Computed values

AlGaN<sub>2</sub> [P3m1], -1.2% [0001] uniaxial strain
functional: HSE06@PBE
calculated bandgap energy: 4.31 eV

Hg<sub>3</sub>S<sub>2</sub>Te [P6<sub>3</sub>mc]
functional: PBEsol
lowest ω<sub>opt</sub>(Γ) (< 0 if imaginary): 10.83 cm⁻¹

BaAl2In2O7 [P63/m], at 4.5 GPa
functional: r2SCAN
atomic volume: 13.6 A^3/atom

CrHfPt<sub>6</sub> [P4/mmm]
functional: PET-OMat-S (machine-learned potential)
lowest ω<sub>opt</sub>(Γ) (< 0 if imaginary): 80.17 cm⁻¹

Ca<sub>2</sub>TiRh<sub>3</sub> [R-3m], +2.4% equibiaxial strain in (11-20)
functional: PET-MAD-S 1.6 (machine-learned potential)
E(ε) − E(0): 12.94 meV per atom
average in-plane stress (σ<sub>xx</sub> + σ<sub>yy</sub>)/2 (tensile > 0): 4.622 GPa

CoRh [Pnma]
functional: HSE06
calculated bandgap energy: 0.00 eV

CoPt2Al5 [I4/mmm]
functional: MACE-MPA-0 (machine-learned potential)
elastic stiffness c44: 70.00 GPa
polycrystalline Poisson's ratio ν (Hill average): 0.322
aggregate compressional wave velocity V<sub>P</sub>: 5.156 km s⁻¹
speed of sound (shear waves, polycrystal): 2.641 km s⁻¹
Debye temperature from elastic constants: 362.6 K

Tl2WBr6 [Fm-3m]
functional: PET-OMat-S (machine-learned potential)
formation enthalpy: -0.79 eV atom⁻¹

MoRh [Amm2]
functional: MACE-MPA-0 (machine-learned potential)
formation enthalpy: -0.11 eV atom⁻¹

WReTe<sub>4</sub> [Pmmn]
functional: r2SCAN+rVV10
formation enthalpy: 0.03 eV atom⁻¹

C<sub>4</sub>H<sub>2</sub>N<sub>2</sub>Se<sub>4</sub> [P2<sub>1</sub>/c], at 4.5 GPa
functional: LDA
DOS within ~0.4 eV of E<sub>F</sub>: 0.293 states/eV per atom

C<sub>5</sub>FeO<sub>5</sub> [C2/c], biaxially strained by +2% in the (001) plane, cell otherwise fixed
functional: evGW0@r2SCAN
calculated smallest valence-to-conduction band gap at the same k-point: 6.924 eV